According to binary-encounter-Bethe (BEB) theory on G0W0 levels//ωB97X-D3(BJ), gaseous CaBr (name: calcium monobromide) (remark: not checked against measurements) has an electron kinetic energy at the ionisation cross-section peak (E_peak) of 43 eV.
At the PBEsol on r2SCAN geometries level, one impact of a neutral 50 eV Ar atom on hydroxylated monoclinic HfO2(001), with 7.6 bridging OH per nm², after adding 7.6 HF per nm² (incident along the normal, aimed at a point 0.1 Å from the highest Hf atom, on a line that passes 0.70 Å from F at the top and 1.99 Å from H at the top, slab at 0 K, at the moment of the greatest force on the projectile) (remark: not checked against measurements; one trajectory, not a mean) shows a PE vs. resting slab + distant projectile of 13.21 eV.
According to B3LYP-D4/C-PCM, the wet-etch reaction in which aqueous OH⁻ breaks the Si-Si bond of silicon modeled as a Si(SiH₃)₃-SiH₃ cluster (3 further explicit waters, etchant at 1 mol/L, associative path) (remark: this method missed its lab check) has a G(top) − G(bottom) at 25 °C for the two points that set the ωB97M-V barrier of 64.2 kJ/mol.
At the DFT (r2SCAN) level, the point defect N_O in rutile tin dioxide (remark: this charge state isn't settled) shows a nitrogen Bader net charge at a total defect charge of +5 of 0.47 e.